Crystal & Symmetry & System & Functional & Result \\
\hline
rhombohedral Ag8OsV7F48 & R-3 & - & DFT-r2SCAN & heat of formation -2.47 eV atom⁻¹ \\
Ag2Ga2Se3S & C2 & interstitial O & r²SCAN, against HSE06's band edges & defect acceptor level above the valence band edge 1.38 eV; deepest defect transition level, from the nearer of the VBM and CBM 0.26 eV \\
triclinic LiGeTe2(011) slab & P-1 & - & r²SCAN+rVV10 & γ_surf 0.26 J/m2 \\
orthorhombic YAlC & Cmcm & - & r²SCAN+D4 & atomic volume 17.8 Å3/atom \\